{"compound": "4H-silicon carbide", "system": "O incorporated on the C sublattice adjacent to N incorporated on the C sublattice, lowest-energy configuration for each charge state", "method": "HSE06", "remark": "the pair may not be bound; not checked against measurements", "formation enthalpy change ΔHf of the defect (q = +2, EF = E_VBM) at -1.5% hydrostatic volumetric strain [meV]": -24, "formation enthalpy change ΔHf of the defect (q = +2, EF = E_VBM) at +1.5% hydrostatic volumetric strain [meV]": 23, "change in defect formation energy at -2% biaxial strain in the (001) plane for charge state +2, with the Fermi level at the VBM [meV]": 191, "change in defect formation energy at +2% biaxial strain in the (001) plane for charge state +2, with the Fermi level at the VBM [meV]": 81, "formation enthalpy change of the defect in charge state +2 with uniaxial loading along [100] to -1% strain, preferred orientation, Fermi energy at the valence-band edge [meV]": 65, "formation enthalpy change of the defect in charge state +2 with uniaxial loading along [100] to +1% strain, preferred orientation, Fermi energy at the valence-band edge [meV]": -13}
{"compound": "Si₀.₅Ge₀.₅(100)-(2×1):H (one H per dimer atom)", "system": "etch step (*Ge)(*GeH)(*Si)Si(OH) + H2O(g) + H2O(g) → (*Ge)(*GeH)Si(OH)2 + *SiH + H2O(g) (H2O breaking the Si-Si back bond, with a second H2O as the proton's relay), target Si bound before the step to O at 1.66 Å, another Si at 2.36 Å and two Ge neighbours at 2.41 and 2.47 Å, 2.36 Å bond severed, in-plane cell area 1.22 nm²", "method": "transition-state theory on HSE06-D3(BJ)//r²SCAN+rVV10 with a ωB97M-V cluster correction", "remark": "r2SCAN+rVV10 missed its lab check on barriers; one random arrangement of the alloy", "log10 k (k in s⁻¹, reaction from the adsorbed state, 25 °C)": -15.3, "log10 k (k in s⁻¹, reaction from the adsorbed state, 250 °C)": -4.2, "log10 k (k in s⁻¹, reaction from the adsorbed state, 600 °C)": 1.7}
{"compound": "the Cu adatom on Al-terminated C2/m CuAl(11-1)", "system": "top atoms shifted to the lowest form found in the cut's own cell, cell with β = 125°", "method": "PBEsol + transition-state theory with r²SCAN vibrations", "remark": "the same calculation in r2SCAN missed its lab check on pure metals' adatoms; another, rearranged cut of this plane is lower; this form of the face wouldn't be stable in equilibrium", "log10 of the [1-10]-direction defect diffusion coefficient in cm²/s at 300 °C": -10.9, "log10 of the surface diffusion coefficient for mass transport times layer thickness, δD_s in cm³/s, at 100 °C along [1-10] for the stoichiometric crystal": -29.5, "log10 of the surface diffusion coefficient for mass transport times layer thickness, δD_s in cm³/s, at 300 °C along [1-10] for the stoichiometric crystal": -22.7, "log10 of the surface diffusion coefficient for mass transport times layer thickness, δD_s in cm³/s, at 400 °C along [1-10] for the stoichiometric crystal": -20.8}
{"compound": "MgO", "space_group": "Fm-3m", "system": "Mn on Mg's site", "method": "DD-RSH-CAM", "remark": "this charge state isn't settled", "Mn–O nearest-neighbour bond length for charge 0 [Å]": 2.16, "off-centre displacement of the Mn atom at charge 0 [Å]": 0.00}
{"compound": "H⁺ fragment ion production via e⁻ + CH₂(SiH₃)₂ → SiH₃CHSiH₃ + H⁺ + 2e⁻ in the gas phase", "system": "parent molecule: 1,3-disilapropane", "method": "PBE0-D3(BJ)//ωB97X-D3(BJ)", "remark": "not checked against measurements", "thermodynamic threshold energy at 0 K [eV]": 17.70}
{"compound": "the gas-phase dissociation Si2Me6 → SiMe2(SiMe3) + CH3", "method": "B2GP-PLYP-D3(BJ)//ωB97X-D3(BJ)", "remark": "not checked against measurements", "bond dissociation energy (BDE) at 0 K [eV]": 3.65}
{"compound": "gaseous GaO2⁺", "system": "triplet, cation of: gallium dioxide", "method": "ωB97M-V//ωB97X-D3(BJ)", "remark": "the singlet is spin-contaminated, so the true gap is probably about twice this; a ground state's spin is unsure", "singlet–triplet splitting ΔEST (singlet minus triplet, no ZPE) [eV]": 0.00}
{"compound": "interstitial N₂ molecule in a-InGaZnO of composition In:Ga:Zn = 3:1:1", "system": "vs. gas-phase N₂, Fermi level set to the CB edge, site by a void, relaxed structure for q = 0: N₂ molecule, zero metal coordination on each N", "method": "HSE06 (relaxed in HSE06)", "remark": "a learned potential made the glass; not checked against measurements; without dispersion; one site in one model", "defect formation energy E^f[X^q] for q = 0 [eV]": 1.58}
{"compound": "gas-phase reaction BiMe2Ph → BiMe2 + Ph", "method": "CCSD(T)//PBE0-D3(BJ)", "remark": "not checked against measurements", "bond-breaking enthalpy at 298 K [kJ mol⁻¹]": 260.0}
{"compound": "ZrSiO4", "space_group": "I41/amd", "system": "vacancy of O next to a vacancy of Si, charge -2, atom: Zr with 7 O at 1.97 to 2.31 Å, 2.4 Å from the defect", "method": "r²SCAN", "ground-state Bader charge of Zr [e]": 2.68, "Zr Bader charge variation ΔQ with respect to the perfect lattice [e]": -0.07}
{"compound": "amorphous In-Zn-O with In:Zn = 1:5", "system": "O atom (bonded to 1 In and 2 Zn; to 1 In and 3 Zn without the defect; 2.94 Å from the defect) at an O vacancy (charge 0; the missing O was bonded to 1 In and 3 Zn; nearest metals Zn at 1.6 Å, Zn at 1.7 Å, In at 2.2 Å, Zn at 2.6 Å and Zn at 3.1 Å)", "method": "r²SCAN", "remark": "such values missed their lab check; a learned potential made the glass", "¹⁷O quadrupole coupling constant (C_Q) [MHz]": 4.17, "ηQ": 0.40}
{"compound": "Sc5Sn3", "space_group": "P63/mcm", "system": "r2SCAN structure", "method": "r²SCAN + spin-orbit coupling + Boltzmann transport with a constant mean free path", "remark": "the same calculation in r2SCAN missed its lab check; a component's sign depends on the scattering that is assumed", "ordinary RH at 295 K (H ∥ a, low-field limit, negative if electron-like) [×10⁻¹⁰ m³/C]": -5.89, "low-field ordinary RH (295 K, H ∥ c) [×10⁻¹⁰ m³/C]": -4.91, "direction-averaged ordinary low-field Hall coefficient RH at 295 K (negative for electrons) [×10⁻¹⁰ m³/C]": -5.56}
{"compound": "clean monoclinic WO₃(001)", "system": "ordered monolayer of the thiol C11H22S (R-SH → RS* + H*, R = undec-10-enyl, H* on a surface anion), 3.69 molecules per square nanometre, with 2 in the computational cell", "method": "rev-vdW-DF2", "remark": "protons moved, so the layer isn't quite the equation's product", "number of gauche defects in the chains [per cell]": 0, "mean molecule–substrate bond count [per molecule]": 1, "average S–W bond length (molecule–surface) [Å]": 2.86}
{"compound": "polar o-phase (Pca21) ZrO₂ containing uncompensated O vacancies at a site concentration of 3.12%", "system": "+2% biaxially strained single-domain (111) film, Zr₃₂O₆₂ cell, axes 1 and 3 along the long axis and the fluorite-referenced polarization, respectively", "method": "r²SCAN", "remark": "not checked against measurements", "stiffness tensor element c11 [GPa]": 280, "stiffness tensor element c22 [GPa]": 352, "stiffness tensor element c33 [GPa]": 338, "stiffness tensor element c23 [GPa]": 105, "stiffness tensor element c13 [GPa]": 71, "stiffness tensor element c12 [GPa]": 99}
{"compound": "NiAl (nickel monoaluminide)", "space_group": "No. 221", "system": "(2 -1 1) surface plane, unreconstructed, vicinal to Al-ended (100), third lowest-energy edge termination in PBEsol at midway chemical potentials, whose least coordinated atom is Al with 4 neighbours, with 1 more Al atom per period than the crystal and its terraces would have", "method": "RPBE on rescaled PBEsol geometries", "remark": "not checked against measurements", "E_surf (chemical potentials midway between the pure elements' limits) [J/m^2]": 2.51}
{"compound": "gas-phase dissociative ionization e⁻ + TaCl(OEt) → TaCl + OEt⁺ (rearranged) + 2 e⁻", "method": "PBE0-D3(BJ)//ωB97X-D3(BJ)", "remark": "not checked against measurements; a ground state's spin is unsure", "thermodynamic threshold energy at 0 K [eV]": 11.76}
{"compound": "amorphous HfO2 with 6.7 OH per nm²", "system": "reaction O-H* + butanal → O-(butanal·H)*, 1.19 nm² cell, gas at 10 Pa", "method": "transition-state theory on r²SCAN+rVV10", "remark": "this method missed its lab check on sticking probabilities; one patch of a glass that a learned potential made; other bonds change too; with estimated vibrations", "log10(ν / s⁻¹) of the reaction out of the adsorbed state at 250 °C": 10.6, "log k (base 10, k in s⁻¹) for the surface reaction from the adsorbed state at 250 °C": 5.3}
{"compound": "CH₃C(CH)O* → CH₃CCH* + O* on the Si-terminated CoSi₂(111) surface", "method": "optB88-vdW//rev-vdW-DF2", "remark": "the same calculation in rev-vdW-DF2 missed its lab check", "barrier height from the adsorbed reactant to the transition state [eV]": 1.30}
{"compound": "gaseous 2,4-dimethyl-1,3-pentadiene (Hdmpd)", "system": "C atom (bonded to 3 C; the higher in binding energy of 2 such), single molecule in vacuum", "method": "RPBE ΔSCF on r²SCAN+rVV10 geometries", "EB(C 1s) (E_vac = 0, calibrated to one experimental line) [eV]": 290.36, "shift in C 1s core ionisation energy relative to carbon attached to 4 H in CH₄ gas [eV]": -0.48}
{"compound": "N dangling bond (backed by two Si and one Ga) near the interface of Si₃N₄ on the polar faces of Al₀.₂₅Ga₀.₇₅N", "system": "1.5 Å into the amorphous Si3N4 from interface 1, the metal face, (0001), of Al0.25Ga0.75N against Si3N4, total charge 0, reaction: N• + H2 → N-H + H", "method": "LC-ωPBE + transition-state theory with a kT/h prefactor", "remark": "one path at one site in one model; the bonds that change differ from those named; the released atom ends up bonded, not free; more than one step, with one saddle converged; not checked against measurements", "log10 kr (s⁻¹, ZPE-corrected, T = 125 °C)": -19.6, "log10 kr (s⁻¹, ZPE-corrected, T = 400 °C)": -6.1}
{"compound": "the reaction CH2CH* → CH2C* + H* on Co(0001)", "method": "harmonic transition-state theory on rev-vdW-DF2", "remark": "this method missed its lab check on barriers", "log10(kf/s⁻¹) at 200 °C": 11.5, "log10(kf/s⁻¹) at 300 °C": 11.8, "log10(kf/s⁻¹) at 400 °C": 12.0, "log10 of the site-normalized backward rate constant in s⁻¹ at unit coverages, 300 °C": 8.5}
{"compound": "amorphous 3:1:2 indium-gallium-zinc oxide", "system": "O atom (bonded to 1 In, 1 Ga and 1 Zn; 3.83 Å from the defect) at an O vacancy holding one H (charge -1; as H on metal; the missing O was bonded to 3 In and 1 Zn; nearest metals Zn at 1.7 Å, In at 2.1 Å, In at 2.4 Å, In at 2.5 Å and In at 3.5 Å)", "method": "r²SCAN", "remark": "not checked against measurements; a learned potential made the glass; it may ionize in a larger cell; metals trap two of the electrons, and in HSE06 such forms are almost never as stable as charge +1; without the cell's charged background, about 0.2 eV higher per unit of positive charge; with the core hole its sign may differ", "O 1s binding energy shift without final-state effects, relative to the O average in the defect-free film [eV]": 0.13, "initial-state chemical shift of the O 1s XPS binding energy from the same atom's defect-free value [eV]": 0.36}
{"compound": "vitreous Si₂N₂O", "system": "one H2O molecule, at the bottleneck of one simulation cell, within a ring of 6 Si, 3 N and 3 O, centered 1.4 Å from the nearest atom of the unperturbed glass, shortest contact H···O 1.47 Å", "method": "rev-vdW-DF2 on r²SCAN+rVV10 geometries", "remark": "not checked against measurements; a learned potential made the glass; for the intact gas, which may also react with the glass", "permeation barrier (highest point on the lowest-barrier path through the glass, relative to the free gas) [eV]": 4.46, "migration energy Em (deepest site to the peak of the lowest-barrier path across the glass) [eV]": 5.04}
{"compound": "H_i in a-In-Ga-Zn-O (In:Ga:Zn = 2:2:1)", "system": "168-atom cell, configuration 7", "method": "HISS", "remark": "a learned potential made the glass; the activation energy is too high, to judge by measurements", "minimax barrier for long-range diffusion starting at the lowest-energy site, charge state +1 [eV]": 1.45}